SrCuSn (P4/nmm); r2SCAN+SOC; calculated band gap Eg 0.00 eV